{"formula": "rhombohedral BaCaCu3", "sg": "R-3m", "xc": "DFT (r2SCAN)", "formation energy per atom [eV atom⁻¹]": -0.04}
{"formula": "orthorhombic LaRh", "sg": "Cmcm", "measured": "formation enthalpy -113 kJ/mol, or -0.584 eV/atom (298 K, high temperature calorimetry)", "xc": "DFT (r2SCAN)", "formation energy per atom [eV atom⁻¹]": -0.77}
{"formula": "⅓ Cl + ⅓ F + ⅓ H on diamond (111) at +1% strain", "xc": "DFT-PBEsol", "surface grafting energy [eV per site]": 0.837}
{"formula": "rhombohedral Ba7V4O17", "sg": "R-3m", "xc": "DFT (r2SCAN)", "formation energy per atom [eV atom⁻¹]": -3.03}
{"formula": "Si: the Si(001) surface with 1 Cl, 1 P, 1 Si and 2 H added, structure 012ee7", "xc": "DFT (r2SCAN)", "ΔE vs. initial structure [eV]": -0.38}
{"formula": "GaSe containing 10^17.3 Cd atoms/cm³, grown at 800 °C and anion richness 1 (0 = anion-poor, 1 = anion-rich)", "xc": "r2SCAN", "log₁₀(p/cm⁻³)": 16.96, "log10 of the number of compensating elementary charges per cm³": 13.3, "decimal logarithm of the solubility in atoms per cubic centimetre": 17.68, "dopant supersaturation [eV]": -0.126}
{"formula": "cubic lanthanum trihydride (110)", "sg": "Fm-3m", "xc": "r2SCAN+rVV10", "specific surface energy [J/m2]": 0.99}
{"formula": "tetragonal CeThN2BrCl (001)", "sg": "P4mm", "xc": "DFT (r2SCAN)", "specific surface energy [J/m2]": 0.12}